{"compound": "(0001) surface of α-quartz (SiO₂) with 9.7 geminal silanol groups per nm²", "system": "surface O atom (bonded to H and Si, and to S of the adsorbate; donating an H bond to O; 0.2 Å below the adsorbate-free surface's top heavy atom) beside adsorbed atomic S, adsorption density 0.70 nm⁻²", "method": "PBEsol ΔSCF on r2SCAN+rVV10 geometries", "remark": "its lab check passed, but had no case like this; at best metastable, as a reacted form is lower", "BE(O 1s) relative to E_vac of the surface prior to adsorption (single-line experimental calibration) [eV]": 539.48, "EB(O 1s) − EB(substrate O 1s) [eV]": 1.50}
{"compound": "hydroxylated m-HfO₂(1̄11) slab with 2.3 singly coordinated and 2.3 bridge-bonded OH groups per nm² of surface", "system": "surface O atom (bonded to 3 Hf, and to Si of the adsorbate; 0.9 Å below the adsorbate-free surface's top heavy atom) beside intact adsorbed SiBr4, adsorption density 0.76 nm⁻²", "method": "HSE06 ΔSCF on r2SCAN+rVV10 geometries", "remark": "its lab check passed, but had no case like this; partly dissociated, with a bond stretched by over 18%; at best metastable, as a reacted form is lower", "BE(O 1s) relative to E_vac of the surface prior to adsorption (single-line experimental calibration) [eV]": 536.00, "EB(O 1s) − EB(substrate O 1s) [eV]": 0.81}